{"compound": "tetragonal Cu2 Hg1 S4 Sn1", "space_group": "#121", "system": "point defect As_Sn, 1 in 4", "method": "r2SCAN+SOC", "substitution energy E_sub [eV]": 1.69}
{"compound": "monoclinic Lu2 Mg1 O6 Ti1", "space_group": "#14", "system": "point defect Bi_Ti, 1 in 4", "method": "DFT-LDA", "remark": "doubtful: it includes the strain energy of another functional's geometry", "substitution energy E_sub [eV]": 8.50}